## HfSnSe$_{4}$ (C2/m, monoclinic), nanosheet, N = 2 layers
optB86b-vdW results
density of states within about 0.2 eV of the Fermi level: 0.221 states/eV per atom

## MnP-type IrSi (Pnma), (001) surface, 12.6 Å film
DFT-PBEsol results
density of states within about 0.2 eV of the Fermi level: 0.481 states/eV per atom

## TaW$_{2}$ (Fmmm, orthorhombic)
DFT-PBE results
density of states within about 0.2 eV of the Fermi level: 0.441 states/eV per atom
mean Fermi velocity: 7.774 10⁵ m/s

## AgCu$_{2}$Al$_{3}$ (110) (P2/m, monoclinic), film 9.5 angstroms in thickness
DFT-PBEsol results
density of states within about 0.2 eV of the Fermi level: 0.259 states/eV per atom

## Ni2P2As3F3 (Cm), sheet, 1 layer
rev-vdW-DF2 results
remark: doubtful
density of states within about 0.2 eV of the Fermi level: 0.215 states/eV per atom

## Fe$_{3}$PtNi$_{2}$ (Cmmm, orthorhombic)
DFT-PBE results
density of states within about 0.2 eV of the Fermi level: 0.617 states/eV per atom
spin polarisation near the Fermi level: -48.48 %
largest spin moment on one atom: 2.790 μB

## WMoSi$_{4}$ (C2/m, monoclinic)
revPBE results
density of states within about 0.2 eV of the Fermi level: 0.085 states/eV per atom

## CaGa$_{2}$Sb$_{2}$ (11$\bar{2}$0) (R$\bar{3}$m, rhombohedral), film 6.5 angstroms in thickness
DFT (LDA) results
remark: doubtful
density of states within about 0.2 eV of the Fermi level: 0.183 states/eV per atom

## PdSb$_{2}$ (palladium diantimonide) (Pa$\bar{3}$, cubic), (001) face, film 9.8 angstroms in thickness
DFT-PBE results
density of states within about 0.2 eV of the Fermi level: 0.426 states/eV per atom

## LuNi$_{4}$P$_{2}$ (001) (P4$_{2}$/mnm, tetragonal), film 8.9 angstroms in thickness
DFT-PBEsol results
density of states within about 0.2 eV of the Fermi level: 0.734 states/eV per atom

## Hf$_{2}$CO (10$\bar{1}$0) (R$\bar{3}$m, rhombohedral), film 5.6 angstroms in thickness
DFT (LDA) results
density of states within about 0.2 eV of the Fermi level: 0.519 states/eV per atom

## Au (gold) (Fm$\bar{3}$m, cubic), (110) face, film 22.9 angstroms in thickness
DFT-PBE results
density of states within about 0.2 eV of the Fermi level: 0.305 states/eV per atom